First-principles data

| Crystal | Symmetry | Case | Functional | 50% quantile of the κL-weighted phonon frequency distribution for a 100 nm grain size [cm⁻¹] | 90% quantile of the κL-weighted phonon frequency distribution for a 100 nm grain size [cm⁻¹] |
|---|---|---|---|---|---|
| Mg2MnSe3 | #44 | calculated at 300 K | r²SCAN+rVV10 | 59 | 111 |
| F6GaMo | #148 | calculated at 600 K | r²SCAN+U | 71 | 203 |
| CaPdPt2O6 | Cmmm | at 600 K | DFT-r2SCAN | 108 | 252 |
| Sr4AlTaO8 | Cmmm | at 300 K | DFT-r2SCAN | 90 | 377 |